Calculated properties

crystal	symmetry	functional	formation energy [eV/atom]
AgBa4Sr	No. 11	r²SCAN	-0.1
CrO8V3Zn2	No. 148	r2SCAN+U	-2.3
Ce2LaSe6Tl3	No. 12	r2SCAN+rVV10	-1.6
indium(III) iodate	No. 173	r²SCAN	-0.6